Calculated properties

Co₁₂K₃Ge₂As₃₄ (C2/m, no. 12) / DFT-r2SCAN / shear modulus: 96 GPa / Young's modulus: 226 GPa
BaAl2ZrO6 (P-1) / DFT-r2SCAN / shear modulus: 47 GPa / Young's modulus: 121 GPa
Na2MoO4 (Pnma) / DFT-r2SCAN / shear modulus: 18 GPa / Young's modulus: 46 GPa
CoPt2Sn3Te3 (Pca21) / DFT-r2SCAN / shear modulus: 50 GPa / Young's modulus: 129 GPa
GeSi11C12 (P31m) / r2SCAN+rVV10 / shear modulus: 197 GPa / Young's modulus: 459 GPa
CrAs₂ (C2/m, no. 12), nonmagnetic calculation / DFT-r2SCAN / shear modulus: 97.6 GPa / Young's modulus: 237 GPa
NiIrSb2 (P-3m1) / DFT-r2SCAN / shear modulus: 57 GPa / Young's modulus: 152 GPa
GaSiSe (R-3m, no. 166) / r2SCAN+rVV10 / shear modulus: 26 GPa / Young's modulus: 64 GPa